{"compound": "AuAl", "space_group": "P21/m, no. 11", "system": "migration of a lattice Au atom into a neighboring V_Au site, initial site Au 2e (first neighbor Al, 2.59 Å), final site equivalent by symmetry, jump distance 2.93 Å, fractional Δx = -0.38, Δy = -0.5, Δz = -0.01, lattice angle β = 92°", "method": "r²SCAN + a wind-force scattering model", "remark": "this method missed its lab check", "K (= Z*w·ρ, j ∥ jump direction, negative along the electron flow) [μΩ cm]": -209}
{"compound": "wurtzite GaN", "space_group": "P63mc", "system": "Sb on N's site, net spin 1 μB at charge +1 and 0 μB at charge 0", "method": "DFT-r2SCAN", "remark": "this method missed its lab check", "E(0/+) - E_VBM [eV]": 0.56, "E_CBM - E(0/+) [eV]": 1.81}
{"compound": "gas-phase dissociative electron attachment e⁻ + V(NEtMe)4 → V(NEtMe)3 + NEtMe⁻", "method": "B2GP-PLYP-D3(BJ)//ωB97X-D3(BJ)", "remark": "not checked against measurements", "thermodynamic threshold energy at 0 K [eV]": 2.70}
{"compound": "Ni substituting for Si at the Σ11 (113)[1-10] symmetric tilt grain boundary in fluorite CoSi2", "system": "areal solute density 2.13 atoms/nm²", "method": "DFT-r2SCAN", "minimum Ni-Si internuclear distance [Å]": 2.15, "minimum Ni-Co internuclear distance [Å]": 2.34, "expansion normal to the boundary relative to the clean boundary [Å]": -0.04}
{"compound": "amorphous phase of In-Ga-Zn-O with 1:3:6 cation stoichiometry", "system": "O atom (bonded to 1 In and 2 Zn; to 1 In and 3 Zn without the defect; 3.58 Å from the defect) at an O vacancy (charge 0; the missing O was bonded to 1 Ga and 3 Zn; nearest metals Zn at 1.5 Å, Zn at 1.6 Å, Zn at 1.9 Å, Ga at 2.6 Å and Zn at 3.1 Å)", "method": "DFT-r2SCAN", "remark": "such values missed their lab check; a learned potential made the glass; includes a lasting rearrangement of the glass", "¹⁷O quadrupole coupling constant (C_Q) [MHz]": 4.12, "quadrupolar asymmetry": 0.61}
{"compound": "first-order saddle point on the gas-phase protolysis pathway from TiF4 + HCl to TiClF3 + HF", "system": "S = 0 pathway", "method": "ωB97X-D3(BJ)", "length of the Ti-F bond being cleaved [Å]": 1.98, "Ti-F Mayer bond order (breaking bond)": 0.49, "length of the H-Cl bond being cleaved [Å]": 1.53, "H-Cl Mayer bond order (breaking bond)": 0.50, "Ti-Cl distance (forming bond) [Å]": 2.51, "Mayer bond order of the incipient Ti···Cl bond": 0.60}
{"compound": "one added water molecule (whole or as two hydroxyls) in amorphous In-Zn oxide (In:Zn = 5:1)", "system": "at a site beside a void where it rests at charge 0 as two hydroxyls, with O bonded to Zn at 2.00 Å, In at 2.27 Å, In at 2.28 Å, and O bonded to Zn at 2.10 Å, In at 2.20 Å, In at 2.22 Å, Fermi level at the conduction band minimum, against water vapour", "method": "DD-PBE0", "remark": "a learned potential made the glass; not checked against measurements, and a related check on crystals missed; without dispersion; one site in one model", "defect formation energy, q = 0 [eV]": -1.37}
{"compound": "gaseous Hf(EtCp)", "system": "name: (ethylcyclopentadienyl)hafnium", "method": "r²SCAN-D4//ωB97X-D3(BJ)", "remark": "not checked against measurements; a ground state's spin is unsure", "adiabatic ionization energy [eV]": 5.75, "electron affinity (adiabatic) [eV]": 0.53, "VDE (anion) [eV]": 0.50}
{"compound": "Pca2_1 Hf0.5Zr0.5O2 (010) slab in vacuum (3 cation layers)", "system": "polar axis along c, alternating Hf and Zr planes, clean surfaces", "method": "r²SCAN+rVV10", "remark": "not checked against measurements; it may have no barrier to the lower form; only metastable", "bond length averaged over cation layer 1 counting inward from the surface with the higher vacuum level E_vac [Å]": 2.046, "bond length averaged over cation layer 2 counting inward from the surface with the higher vacuum level E_vac [Å]": 2.137, "bond length averaged over cation layer 3 counting inward from the surface with the higher vacuum level E_vac [Å]": 2.078}
{"compound": "atomic Cl adsorbed on fluorinated rutile SnO2(110), with 4.7 terminal F and 4.7 bridging F per nm²", "system": "θ = 0.78 nm⁻²", "method": "HSE06-D3//r²SCAN+rVV10", "remark": "not checked against measurements; depends on the slab's thickness", "adsorbate binding energy Eb (more negative = stronger binding) [eV]": -0.21, "energy of adsorption from half an isolated Cl2 molecule [eV]": 1.11}
{"compound": "amorphous In-Ga mixed oxide with a molar In-to-Ga ratio of 1:2", "system": "Ga atom (bonded to 5 O; 3.48 Å from the defect) at an O vacancy (charge +2; the missing O was bonded to 1 In and 2 Ga; nearest metals Ga at 1.7 Å, Ga at 1.9 Å, In at 2.2 Å, In at 3.2 Å and Ga at 3.5 Å)", "method": "DFT-r2SCAN", "remark": "not checked against measurements; a learned potential made the glass; without the cell's charged background, about 0.2 eV higher per unit of positive charge; with the core hole its sign may differ", "Ga 1s binding energy shift in the initial-state approximation, relative to the Ga mean in the pristine film [eV]": 0.08, "initial-state Ga 1s core-level shift (CLS) from the same atom's binding energy in the pristine structure [eV]": -0.11}
{"compound": "Cl2 adsorbed on bare Ge(100), with buckled dimers (p(2×2))", "system": "coverage 0.78 per nm², reacted: split into 2 × Cl (on Ge), 1 Cl-Cl bond opened", "method": "r²SCAN+rVV10", "remark": "this method missed its lab check", "reactive adsorption energy from the gas (negative if exothermic) [eV]": -4.55}
{"compound": "CCCHCHCCHO on Mo(111)", "method": "rev-vdW-DF2", "adsorbate net charge from Bader charge analysis [e]": -2.97, "ΔΦ upon adsorption (1 adsorbate per 1.2 nm²) [eV]": -0.12, "maximum harmonic vibrational wavenumber of the adsorbate [1/cm]": 3053}
{"compound": "wurtzite AlN alloyed with Zn and Ta at 25% and 12.5% of the cation sites, respectively", "system": "0 GPa, one Al30Zn12Ta6N48 quasirandom supercell, spatially uniform +P to −P switching through P6_3/mmc", "method": "r²SCAN+rVV10", "remark": "not checked against measurements", "ferroelectric switching barrier [meV per formula unit]": 161.6, "reaction energy of polarization switching, E_final − E_initial, without dopant rearrangement [meV per formula unit]": -5.7, "spontaneous polarization Ps (half the switched charge along c) [μC/cm2]": 127.4}
{"compound": "H2SO4-promoted aqueous-phase hydrolysis of the Si-O linkage in the Si(OSiH3)2F-OSiH3 cluster representing SiO2", "system": "3 additional explicit water molecules, 1 M preassociated etchant, associative pathway", "method": "ωB97M-V/SMD//B3LYP-D4", "remark": "this method missed its lab check", "electronic complexation energy (reactant complex minus separated reactants) [kJ mol⁻¹]": -37.1, "relative electronic energy of TS1 (Si–O bond forming, separated reactants = 0) [kJ mol⁻¹]": -8.0, "electronic energy of intermediate 1 (adduct) referenced to the infinitely separated reactants [kJ mol⁻¹]": -16.1, "electronic energy of the second transition state (2 hydrogen transfers) with respect to the isolated reactants [kJ mol⁻¹]": 15.3, "electronic energy of the second reaction intermediate (adduct) measured from the reactants at infinite separation [kJ mol⁻¹]": -7.4, "electronic energy of the third transition state (Si–O bond breaking) with respect to the separated reactants [kJ mol⁻¹]": -3.5}
{"compound": "amorphous In-Ga-Zn oxide (In:Ga:Zn = 4:1:1)", "system": "In atom (bonded to 5 O at 2.04 to 2.47 Å), defect-free, quenched sample 2", "method": "HSE06 on r²SCAN geometries", "remark": "such values missed their lab check, which had only other elements; a learned potential made the glass", "C_Q (e²qQ/h) of ¹¹⁵In [MHz]": 279}